DFT results

formula; space group; case; method; calculated VBM–CBM gap [eV]
SrGaSnH; P3m1; -; PW91; 0.35
Hf₃C₂; P6₃/mmc; pressure: 1.5 GPa; rVV10; 0.00
MoWS3Te; P3m1; -; DFT-LDA; 0.24
Pd₂GeIn; C222; pressure: 10 GPa; SCAN; 0.00